Calculated properties

transition-state theory on HSE06-D3(BJ)//r2SCAN+rVV10 with a ωB97M-V cluster correction gives the etch step (*Ge)2(*GeH)GeH + HCl(g) → (*Ge)2GeHCl + *GeH2 (HCl breaking the Ge-Ge dimer bond) on H-terminated Ge(100)-(2×1) (one H per dimer atom) (1.28 nm² slab model) (remark: r2SCAN+rVV10 missed its lab check on barriers; a lower path may exist) a log10 k (k in s⁻¹, reaction from the adsorbed state, 25 °C) of -14.9 and a log10 k (k in s⁻¹, reaction from the adsorbed state, 250 °C) of -3.3.